| Crystal | Space group | Case | Method | Remark | Result |
|---|---|---|---|---|---|
| CoSi2 | Fm-3m, no. 225 | Pt randomly substituted for Co, defect-to-lattice-site ratio 12.1:100, corresponding to 36% of the cobalt positions | r²SCAN on PBEsol geometries | - | approximate percentage of the projected density of states at E_F on Co atoms 51 %; approximate percentage of the projected density of states at E_F on Si atoms 32 %; approximate percentage of the projected density of states at E_F on Pt atoms 17 % |
| Al3Sc | Pm-3m, no. 221 | fluorine atoms inserted at random interstitial positions, concentration of 2.9 per 100 host sites | r²SCAN on PBEsol geometries | the interstitials may not be on their most stable site | approximate percentage of the projected density of states at E_F on Sc atoms 69 %; approximate percentage of the projected density of states at E_F on Al atoms 30 %; approximate percentage of the projected density of states at E_F on F atoms 1 % |
| NiSi | Pnma, no. 62 | F randomly substituted for Si, defect-to-lattice-site ratio 6.2:100, corresponding to 12% of the silicon positions | r²SCAN on PBEsol geometries | many defects may have changed form on relaxing; a cell changed shape, which a film might not allow | approximate percentage of the projected density of states at E_F on Ni atoms 83 %; approximate percentage of the projected density of states at E_F on Si atoms 14 %; approximate percentage of the projected density of states at E_F on F atoms 3 % |
| Ru | P63/mmc, no. 194 | Ni randomly substituted for Ru, concentration of 12.0 per 100 host sites | r²SCAN on PBEsol geometries | - | approximate percentage of the projected density of states at E_F on Ru atoms 85 %; approximate percentage of the projected density of states at E_F on Ni atoms 15 % |